| compound | symmetry | case | method | remark | result |
|---|---|---|---|---|---|
| bare a-InGaZnO4 | - | reacted F2 (split into F (on Ga and Zn) and F (on Zn)), coverage 0.86 per nm² | r2SCAN on r2SCAN+rVV10 geometries | one small patch, and a learned potential made the glass; other products may be lower | shift of the vacuum level by the adsorbate (relative to the adsorbate-free surface) 0.12 eV |
| TiN(100) (clean surface) | - | reaction Si(nPr)Cl3 → SiC3H7Cl2* + Cl* (Si(nPr)Cl3 = trichloro(propyl)silane), 1.16 nm² cell | rev-vdW-DF2//r2SCAN+rVV10 | r2SCAN+rVV10 missed its lab check on barriers; its electronic state is in doubt | activation barrier (from the adsorbed state) 1.24 eV; transition-state energy (relative to the separated reactants) -0.39 eV |
| β-Si3N4(0001) with 6.0 NH2 and 6.0 NH per nm² | - | band of the rock of NH2 bonded to N (mixed with the bend of NH bonded to Mo and N; one mode per cell) at the reacting site after the step N-MoF5* + N2H4 → N-MoF4(NHNH2)* + HF (earlier: MoF6 binds at N-H and loses F as HF; one surface proton had also moved), 1.5 nm² cell | rev-vdW-DF2 | such values missed their lab check in r2SCAN+rVV10; the product may have lower forms | harmonic wavenumber 1187 cm-1 |
| (-111) face of β-ZrF4 | - | reaction Zr* + 4 F* + Si(CH3)3(OCH3)(g) → Zr vacancy + ZrF3(OCH3)(g) + SiF(CH3)3(g) at a top Zr atom (originally bonded to 6 F), 1.80 nm² cell | ωB97M-V//r2SCAN+rVV10 | r2SCAN+rVV10 missed its lab check on which materials etch | overall reaction energy per atom removed 2.58 eV |
| Si(100)-(2×1) with two H per dimer, one on each dimer atom | - | reaction Si-H* + Hf(NMe2)4 → Si-Hf(NMe2)3* + HNMe2 (Hf(NMe2)4 = tetrakis(dimethylamido)hafnium) at a full inhibitor layer of butylphosphonic acid (bound by BuPO3H2 + H* → PC4H10O3* + H2; 5.1 per nm²), 1.18 nm² cell, gas at 10 Pa | transition-state theory on HSE06-D3(BJ)//r2SCAN+rVV10 | not checked against measurements; a surface atom is drawn up, over an unknown barrier; from a constrained structure, not a true saddle; its electronic state is in doubt; other bonds change too; the final products' energy is unknown; with estimated vibrations | log10 of the net rate per site in s⁻¹, ignoring competing reactions (150 °C) -78.1; log10 of the net rate per site in s⁻¹, ignoring competing reactions (250 °C) -64.2; log10 of the net rate per site in s⁻¹, ignoring competing reactions (350 °C) -54.7 |
| isolated neutral K–Ga atom pair | - | lowest electronic state found, positive if the Ga end is positive | scalar-relativistic r2SCAN | - | dipole moment (0.2 Å apart) 0.33 D; dipole moment (0.25 Å apart) 0.08 D; dipole moment (0.3 Å apart) -1.54 D; dipole moment (0.35 Å apart) -3.07 D; dipole moment (0.4 Å apart) -4.96 D; dipole moment (0.45 Å apart) -6.40 D |
| C solute at the (20-21)[1-210] symmetrical tilt grain boundary in hcp Ru | - | one solute atom per 0.72 nm² | GGA-PBEsol | only its sign in r2SCAN was checked against measurements | Rice-Wang change in the work of separation per solute atom (negative if embrittling) (solute at its most stable site on either fracture surface) -0.78 eV |
| the reactant complex of the gas-phase ligand exchange Nb((CH3)3CN)(N(CH3)2)3 + AlH3 → NbH((CH3)3CN)(N(CH3)2)2 + AlH2(N(CH3)2) | - | singlet | ωB97X-D3(BJ) | - | Al-N distance (bond that the reaction forms) 3.71 Å; Al-N Mayer bond order (bond that the reaction forms) 0.00 |
| HfF4(100) facet | - | reaction Hf* + 4 F* + 3 Zn(C2H5)2(g) → Hf vacancy + HfF(C2H5)3(g) + 3 ZnF(C2H5)(g) at a top Hf atom (originally bonded to 6 F), 1.52 nm² cell | ωB97M-V//r2SCAN+rVV10 | r2SCAN+rVV10 missed its lab check on which materials etch | overall reaction energy per atom removed 7.22 eV |
| aqueous half-reaction [MoO2F3(H2O)]⁻ + H⁺ + e⁻ ⇌ [MoOF3(OH)(H2O)]⁻ | - | - | r2SCAN-D4/SMD//B3LYP-D4 with no outer waters | the same calculation in ωB97M-V/SMD missed its lab check; the method's mean absolute error on like measurements is 0.26 V | standard reduction potential vs SHE -0.17 V |
| bare Mo(110) | - | O atom (bonded to C, and to 2 Mo of the surface; one of 2 alike) of intact adsorbed CoCp(CO)2, coverage 0.89 per nm² | r2SCAN ΔSCF on r2SCAN+rVV10 geometries | not checked against measurements | core-level O 1s binding-energy shift (relative to O bonded to C in gaseous CoCp(CO)2, after adding the adsorbate-free surface's work function) -3.15 eV; initial-state part of the O 1s shift (relative to O bonded to C in gaseous CoCp(CO)2, after adding the adsorbate-free surface's work function) 0.10 eV; final-state (screening) part of the O 1s shift (relative to O bonded to C in gaseous CoCp(CO)2, after adding the adsorbate-free surface's work function) -3.25 eV |
| c-In2O3 | - | W replacing In, C2-symmetric In site, charge +3, no free-carrier scattering, 1e20 defects/cm³ | HSE06 (partly with r2SCAN force constants) + T-matrix and Boltzmann transport | the same calculation in r2SCAN missed its lab check on dopants that give free carriers; the defect's scattering is probably a little low | lattice thermal conductivity at 300 K (with only the defect's force-constant change) 10.4 W/(m K) |
| gas-phase negative ion formation via e⁻ + AsOF2 → AsF2 + O⁻ | - | - | PBE0-D3(BJ)//ωB97X-D3(BJ) | not checked against measurements | thermochemical threshold energy at 0 K 1.99 eV |
| Ge-O bond breaking by H2O in the water-solvated Ge(OGeH3)(OH)2-OGeH3 cluster model of GeO2 | - | 3 further explicit waters, in pure water, associative path | ωB97M-V/SMD//B3LYP-D4 | this method missed its lab check; in ωB97M-V/SMD it lies below a neighboring minimum, so is no barrier from that side | Gibbs energy of the first transition state relative to the separated reactants (Ge-O forms, 25 °C) 32.3 kJ/mol; Gibbs energy of the second transition state relative to the separated reactants (2 H transfers, 25 °C) 63.2 kJ/mol; Gibbs energy of the third transition state relative to the separated reactants (H transfer, 25 °C) 60.7 kJ/mol |
| amorphous Ga2O3 | - | O atom (bonded to 3 Ga; 3.86 Å from the defect) at an O vacancy holding two H (charge +2; as one H on metal and a hydroxyl; the missing O was bonded to 3 Ga; nearest metals Ga at 1.8 Å, Ga at 1.9 Å, Ga at 2.2 Å, Ga at 2.8 Å and Ga at 2.9 Å) | r²SCAN | not checked against measurements; a learned potential made the glass; without the cell's charged background, about 0.2 eV higher per unit of positive charge; with the core hole its sign may differ | initial-state O 1s binding-energy shift (relative to its element's mean in the defect-free film) -0.40 eV; initial-state O 1s binding-energy shift (relative to the same atom without the defect) 0.04 eV |
| gaseous SiCl3 | - | name: silicon trichloride | binary-encounter-Bethe (BEB) theory on Hartree-Fock orbitals with an ωB97M-V threshold | not checked against measurements | electron-impact ionization rate coefficient (Maxwellian electrons, kT = 2 eV) 2.4e-16 m³/s; electron-impact ionization rate coefficient (Maxwellian electrons, kT = 3 eV) 2e-15 m³/s; electron-impact ionization rate coefficient (Maxwellian electrons, kT = 5 eV) 1.4e-14 m³/s; electron-impact ionization rate coefficient (Maxwellian electrons, kT = 10 eV) 8e-14 m³/s |
| amorphous In-Ga-Zn oxide (In:Ga:Zn = 2:1:1) | - | O atom (bonded to 1 In, 1 Ga and 2 Zn; 2.84 Å from the defect) at interstitial H (charge -1; as H on metal; nearest metals Zn at 1.6 Å, In at 2.1 Å, Ga at 2.7 Å, Zn at 2.8 Å and In at 3.2 Å) | HSE06 on r2SCAN geometries | such values missed their lab check; a learned potential made the glass; usually not the lowest form at this charge | quadrupole coupling C_Q of ¹⁷O 3.29 MHz |
| Cu | Fm-3m | in tension along [210], other stresses relaxed | r²SCAN | - | strain energy (at 1% tensile strain) 0.5 meV/atom; strain energy (at 2.5% tensile strain) 2.6 meV/atom; strain energy (at 5% tensile strain) 9.8 meV/atom; strain energy (at 6.2% tensile strain) 14.6 meV/atom; strain energy (at 7.5% tensile strain) 19.6 meV/atom; strain energy (at 8.8% tensile strain) 24.6 meV/atom |
| monoclinic HfO2 | - | Si replacing Hf, charge +1, spin 1/2, about C1 symmetry, nucleus: Hf with 7 O at 2.03 to 2.27 Å, 2.15 Å from the atom with the most spin | HSE06 | the isotropic part lacks core polarization | principal ¹⁷⁷Hf hyperfine value (smallest in size) -6.76 MHz; principal ¹⁷⁷Hf hyperfine value (middle in size) -8.49 MHz; principal ¹⁷⁷Hf hyperfine value (largest in size) -9.18 MHz |
| 4H-SiC | P63mc | C on Si's site next to interstitial H, 4H polytype, charge 0, spin 1/2, on the hexagonal site of Si, about Cs symmetry, nucleus: C with 3 C at 1.57 Å and 1 H at 1.65 Å, part of the defect and with the most spin | r2SCAN on HSE06 geometries | in a test radical the isotropic part was over 25% off the all-electron value | isotropic ¹³C hyperfine coupling a 153 MHz; axial ¹³C hyperfine coupling b (A∥ = a + 2b) 64.7 MHz |
| LaAl4 | I4/mmm | r2SCAN structure | r2SCAN+SOC | - | ballistic conductance per area (across the (001) plane) 0.637 ×10¹⁵ S/m²; ballistic conductance per area (across the (100) plane) 0.521 ×10¹⁵ S/m²; ballistic conductance per area (across the (110) plane) 0.528 ×10¹⁵ S/m²; ballistic conductance per area (across the (101) plane) 0.531 ×10¹⁵ S/m²; ballistic conductance per area (across the (111) plane) 0.533 ×10¹⁵ S/m² |
| rutile-phase TiO2 with 1 substitutional Zr on the Ti sublattice per 8-formula-unit supercell | - | (001) film at -2% biaxial strain, space group C2/m, the ideal rutile cell's axes a ≤ b, single domain at 0 K and fixed strain | GGA-PBEsol | the same calculation in r2SCAN+rVV10 missed its lab check; functionals disagree on whether it's polar; undoped rutile TiO2 comes out much too soft | mean static permittivity 235; static permittivity normal to the film 401; static permittivity along a 152; static permittivity along b 152; static permittivity along c 401 |
| Al3O3N with an amorphous structure | - | reaction Al-O + H2O → Al-OH + H-O of one molecule with one Al-O bond, at one 1.79 Å bond picked as typical, with the attacked Al bonded to 2 O and 2 N, and the leaving O to 3 Al at angles of 89° and 131° to the bond, with the molecule beside it, before it reacts | r2SCAN+rVV10 | a learned potential made the glass; other bonds change too | Bader charge of the attacked Al 2.46 e; Bader charge of the leaving O -1.63 e; Bader charge of the molecule's O -1.43 e; Bader charge of the transferred H 0.62 e |
| cyclo[CCCCHCHCH] surface species on iridium (211) | - | - | rev-vdW-DF2 | - | net Bader charge on the adsorbate -0.46 e; work function change on adsorption (one adsorbate per 1.09 nm²) -0.66 eV; highest harmonic wavenumber of the adsorbate 3094 cm-1 |